Simulation summary

According to DFT-PBEsol, Zr3SiGe2N8 (C2) (remark: doubtful: it includes the strain energy of another functional's geometry) has a formation energy referenced to the C2 phases of Zr3Ge3N8 and Zr3Si3N8 of 34.11 meV/atom.